DFT results

Compound  Symmetry  System  Functional  Remark  Result
C$_7$H$_6$N$_2$  P2$_1$, no. 4  -  HSE06+D3  doubtful  orientationally averaged effective hole mass (harmonic average) 6.515 m0
TaCsSb$_2$O$_8$  C2/m, no. 12  -  TASK  doubtful  orientationally averaged effective hole mass (harmonic average) 2.842 m0
TiCa$_4$N$_4$  P$\bar{1}$, no. 2  -3% uniaxial strain along [001]  PBEsol  -  orientationally averaged effective hole mass (harmonic average) 1.330 m0; strain energy 3.439 meV per atom; applied uniaxial stress (σ > 0 for tension) -2.143 GPa
Zn$_3$GeO$_4$  P1, no. 1  -  r²SCAN  -  orientationally averaged effective hole mass (harmonic average) 1.490 m0; median photon energy of the optical transitions 6.787 eV